First-principles data

Task: estimate the r2SCAN+D3(BJ) result for CdO2Rb2 in Ibam.
Answer: average electron effective mass 0.36 m0

Task: estimate the GGA-PBEsol result for Gd3NSc in Pm-3m.
Answer: crystallographic density D_x 7.639 g/cm^3, mean distance to the closest neighbouring atom 2.636 Å, lattice constant a 4.868 Å and mean bond length between the N site and its 6 nearest neighbours 2.434 Å

Task: estimate the r²SCAN result for Al4IrPd in C2/m.
Answer: DOS within ~0.2 eV of E_F 0.208 states/eV per atom, ħω_p (directional average) 4.300 eV and ρ_0λ averaged over transport directions 20.34 10⁻¹⁶ Ω m²

Q: What does r²SCAN give for Ag2BiBrCl5Na in P1 (remark: doubtful)?
A: The directionally averaged hole effective mass (harmonic mean) is 1.791 m0.

Q: What does WC give for CaGe2Se4Sr in P2/m (biaxially strained by -2.4% in the (001) plane)?
A: The calculated bandgap is 1.37 eV.

Task: estimate the r2SCAN-L result for CuSnTa in P6_3/mmc.
Answer: DOS within ~0.2 eV of E_F 0.849 states/eV per atom

Q: What does rVV10 give for Hf2Se4TaTe2 in C2/m (remark: without LO-TO splitting)?
A: The highest phonon wavenumber at q = 0 (without LO–TO splitting) is 210 cm-1.

Task: estimate the r2SCAN+SOC result for ordered InP0.2Sb0.8 in R3m (remark: doubtful: so small a gap may close between the k-points).
Answer: calculated bandgap 0.03 eV

Q: What does HSE06 give for ordered PtIn0.2Al0.8 in P4/mmm?
A: The volume is 15.1 Å3/atom.

Task: estimate the PET-OMat-S (machine-learned potential) result for Ag3CrTe4 in P-43m.
Answer: formation energy per atom -0.07 eV/atom

Task: estimate the GGA-PBEsol result for BGaP2 in P-4m2.
Answer: min. optical phonon freq. at Γ (imag. as negative) 161.9 cm-1, isotropic average of the lattice thermal conductivity tensor at room temperature 78.33 W m-1 K-1, phonon thermal conductivity κ_ph in the plane normal to c at room temperature 87.34 W m-1 K-1, lattice thermal conductivity κ_L along c at room temperature 60.32 W m-1 K-1 and average lattice thermal conductivity of the isotopically pure crystal at room temperature 85.77 W m-1 K-1

Task: estimate the Stillinger-Weber (force field) result for Cd4HgSeTe4 in R3m (biaxially strained by +1.5% in the (0001) plane).
Answer: strain energy 3.793 meV atom⁻¹ and average in-plane normal stress (+ tensile, − compressive) 1.218 GPa

Task: estimate the PET-OMat-S (machine-learned potential) result for TaCu2In in Fm-3m (+3% biaxial strain in the (110) plane) (remark: without LO-TO splitting).
Answer: highest phonon wavenumber at q = 0 (without LO–TO splitting) 184 cm-1

Task: estimate the optB88-vdW result for Ti2TaNbN4 in P3m1.
Answer: DOS within ~0.2 eV of E_F 0.417 states/eV per atom

Task: estimate the GW (G0W0 from r2SCAN) result for KMgSb in P4/nmm.
Answer: calculated lowest direct bandgap 2.402 eV

Task: estimate the rev-vdW-DF2 result for HfS2Se2Zr in Cm (ε_[010] = +1%, uniaxial).
Answer: volume 23.7 Å3/atom